First-principles data

formula & space group & method & result \\
\hline
WC-type niobium mononitride & - & phonons alone in PBEsol, at 300 K & electron MFP at 300 K 20.4 nm \\
tetragonal intermetallic Zr4Mo3Re3Tc2 & No. 123 & the Boltzmann equation for a metal (on r²SCAN's electron-phonon coupling, with PBEsol's spin-orbit correction) & electron MFP at 300 K 8.1 nm; phonon-limited electrical resistivity at 300 K 19.15 μΩ·cm; r2SCAN resistivity of a square wire of width 8 nm at 300 K, including any spin-orbit correction 27.0 μΩ·cm; Drude relaxation time at 300 K (r2SCAN, with any spin-orbit correction) 11.6 fs; maximum-to-minimum directional resistivity ratio from r2SCAN with any spin-orbit coupling correction 2.71; phonon-limited resistivity at 300 K along the most conductive direction (r2SCAN, with any spin-orbit correction) 15.12 μΩ·cm \\
cubic intermetallic CuBe4Al & No. 216 & phonons alone in PBEsol, at 300 K & electron MFP at 300 K 21.1 nm \\
orthorhombic intermetallic Pd5Cu2In2 & No. 63 & phonons alone in PBEsol, at 300 K & electron MFP at 300 K 30.4 nm \\
hexagonal hafnium cadmium nitride Hf2CdN & No. 194 & phonons alone in r²SCAN, at 300 K & electron MFP at 300 K 7.8 nm \\
Ni2InP & Pmmn & phonons alone in PBEsol, at 300 K & electron MFP at 300 K 6.3 nm \\
hexagonal Sc3P2S & No. 194 & phonons alone in PBEsol, at 300 K & electron MFP at 300 K 15.0 nm \\
TiMo2C3 & P63/mmc & phonons alone in PBEsol, at 300 K & electron MFP at 300 K 10.9 nm \\
tetragonal intermetallic Pd2AgHg & No. 139 & phonons alone in PBEsol, at 300 K & electron MFP at 300 K 60.2 nm \\
orthorhombic scandium zinc boride Sc2ZnB6 & No. 55 & phonons alone in PBEsol, at 300 K & electron MFP at 300 K 12.3 nm \\
monoclinic scandium oxide Sc5O6 & No. 12 & phonons alone in r²SCAN, at 300 K & electron MFP at 300 K 4.0 nm \\
Rb2Zn2As2Br & I4/mmm & phonons alone in PBEsol, at 300 K & electron MFP at 300 K 10.3 nm \\
211 MAX phase AlTi2C & - & phonons alone in PBEsol, at 300 K & electron MFP at 300 K 15.8 nm \\
trigonal Nb2CH & No. 156 & phonons alone in PBEsol, at 300 K & electron MFP at 300 K 12.6 nm \\
ScZr3C4 & Pm-3m & phonons alone in PBEsol, at 300 K & electron MFP at 300 K 19.8 nm \\
tetragonal intermetallic Ni3PdZn4 & No. 139 & phonons alone in PBEsol, at 300 K & electron MFP at 300 K 26.8 nm \\
orthorhombic potassium molybdenum rhenium oxide K2Mo3ReO12 & No. 69 & phonons alone in PBEsol, at 300 K & electron MFP at 300 K 15.6 nm \\
Cr2AlB2 & Cmmm & phonons alone in PBEsol, at 300 K & electron MFP at 300 K 14.4 nm \\
tetragonal intermetallic NaNiGa2Al4 & No. 123 & phonons alone in PBEsol, at 300 K & electron MFP at 300 K 12.5 nm \\
orthorhombic intermetallic LuNi2CuZn2 & No. 65 & phonons alone in PBEsol, at 300 K & electron MFP at 300 K 11.3 nm \\
cubic strontium lanthanum oxide Sr7LaO8 & No. 225 & phonons alone in PBEsol, at 300 K & electron MFP at 300 K 10.3 nm \\
hexagonal niobium vanadium silicide Nb2V3Si & No. 194 & phonons alone in r²SCAN, at 300 K & electron MFP at 300 K 2.4 nm \\
trigonal magnesium zirconium hydride MgZr2H6 & No. 164 & phonons alone in PBEsol, at 300 K & electron MFP at 300 K 11.2 nm \\